Q: What does DFT-PBEsol give for Ca4BiTe2I (I4/mmm)?
A: The θD from elastic constants is 220.0 K.

Task: estimate the DFT-PBEsol result for Zr_{La} (site 1 of 2) in PtLa6Se5 (C2/m, No. 12) (1 of 18 replaced).
Answer: energy of substitution 1.77 eV